Calculated properties

| Compound | Space group | Case | Theory | Remark | avg. transverse strain ε<sub>T</sub> [%] |
|---|---|---|---|---|---|
| LuNi<sub>5</sub> | P6/mmm | +2% uniaxial strain along [0001] | GGA-PBEsol | - | -0.490 |
| Mg2NiAl | P63/mmc | -1.5% uniaxial strain along [1-100] | r²SCAN | - | 0.479 |
| V<sub>3</sub>Mo<sub>2</sub> | R-3m | +1.5% uniaxial strain along [11-20] | r²SCAN | - | -0.586 |
| 2H-tungsten ditelluride | - | +0.75% uniaxial strain along [11-20] | r2SCAN+rVV10 | - | -0.140 |
| HfCo<sub>4</sub>Ge<sub>6</sub> | I-42m | +1% uniaxial strain along [110] | r²SCAN | - | -0.388 |
| Zr<sub>8</sub>In<sub>4</sub>Cd<sub>3</sub>Ga | I4/mmm | -1% uniaxial strain along [001] | r²SCAN | - | 0.381 |
| Ca2Ir4InGe3 | P-4m2 | -3.6% uniaxial strain along [001] | r²SCAN | - | 1.540 |
| V<sub>2</sub>Ta<sub>3</sub>Nb<sub>2</sub>C<sub>7</sub> | R3m | +0.8% uniaxial strain along [0001] | r²SCAN | - | -0.204 |
| Mg<sub>7</sub>Se<sub>5</sub>Te<sub>2</sub> | R3m | -1% uniaxial strain along [11-20] | r²SCAN | - | 0.322 |
| CaPt<sub>2</sub>Au<sub>4</sub> | I4/mmm | -1.2% uniaxial strain along [110] | r²SCAN | - | 0.389 |
| rutile VO2 | P42/mnm | -1.5% uniaxial strain along [110] | r²SCAN | - | 0.228 |
| HfNiAl | P-62m | -1.2% uniaxial strain along [1-100] | r²SCAN | - | 0.505 |
| defect chalcopyrite mercury gallium selenide | I-4 | +2% uniaxial strain along [001] | r²SCAN | - | -0.780 |
| Pt<sub>5</sub>Ni<sub>2</sub> | I4/mmm | +1% uniaxial strain along [110] | GGA-PBEsol | - | -0.398 |
| tetragonal BaCu<sub>2</sub>S<sub>2</sub> | - | -0.75% uniaxial strain along [110] | r²SCAN | - | 0.264 |
| GST124 | R3m | +2.4% uniaxial strain along [11-20] | rev-vdW-DF2 | - | -0.708 |
| Ge<sub>2</sub>SiN<sub>4</sub> | I-42d | +2% uniaxial strain along [001] | HSE | - | -0.710 |
| CsKTeSe | P3m1 | +2.4% uniaxial strain along [11-20] | HSE | - | -0.705 |
| Ti<sub>4</sub>Mn<sub>3</sub>Pd | P4/mmm | +0.8% uniaxial strain along [110] | r²SCAN | doubtful | -0.187 |
| In<sub>6</sub>AlSb<sub>7</sub> | R3m | +1% uniaxial strain along [0001] | r²SCAN | - | -0.216 |
| Ga7N2P5 | I-4m2 | +2.25% uniaxial strain along [001] | r²SCAN | - | -0.662 |
| Ba<sub>2</sub>ScBiN<sub>6</sub> | P4/mmm | +2.4% uniaxial strain along [110] | r²SCAN | - | -0.953 |
| Ruddlesden-Popper Ba<sub>2</sub>ZrO<sub>4</sub> | I4/mmm | +3% uniaxial strain along [001] | HSE | - | -0.669 |
| InGa5B2P8 | R3m | +1.6% uniaxial strain along [0001] | r²SCAN | - | -0.308 |